Task: estimate the PET-MAD-S 1.6 (machine-learned potential) result for inverse perovskite Sr₃SnO (-2% uniaxial strain parallel to [110]) (remark: without LO-TO splitting).
Answer: highest optical phonon frequency at Γ 271 cm-1

Task: estimate the PBEsol result for antifluorite Rb2O in Fm-3m (remark: without LO-TO splitting).
Answer: highest optical phonon frequency at Γ 176 cm-1